DFT results

| formula | space group | case | theory | remark | result | experimental value |
|---|---|---|---|---|---|---|
| Hg3MgNiRh | C2/m, monoclinic | at 4 GPa | r²SCAN | without LO-TO splitting | top optical phonon 327 cm-1 | - |
| ilmenite-type zinc metatitanate | R-3, rhombohedral | +2.25% uniaxial strain along [0001], other dimensions held | B3LYP | - | calculated smallest direct gap 5.012 eV | unstrained ZnTiO3 (R-3): band gap = 3.1 eV |
| FePt2 | Immm | - | r²SCAN | - | lattice constant a 2.749 Å; lattice constant b 3.699 Å; lattice constant c 8.546 Å; density 17.05 g/cm³; mean distance to the nearest neighbour 2.677 Å | - |
| MnFe2Pt3 | P2/m | - | TASK | not the ground state | calculated band gap 0.0 eV | - |